Simulation summary

compound	symmetry	case	functional	remark	highest optical phonon frequency at Γ [cm⁻¹]
CdHfO3 (cadmium hafnate)	R-3	+2.4% biaxial strain in the (10-10) plane	HSE06 hybrid DFT	without LO-TO splitting	645